DFT results

SbO(PO₄) [Fddd, #70]
functional: r2SCAN
Sb 5s orbital occupancy per atom: 0.7
band center ε_5s − E_VBM of occupied Sb states: -8.91 eV
Sb 5p orbital occupancy per atom: 1.1
band center ε_5p − E_VBM of occupied Sb states: -5.64 eV
P 3p orbital occupancy per atom: 1.1
band center ε_3p − E_VBM of occupied P states: -5.10 eV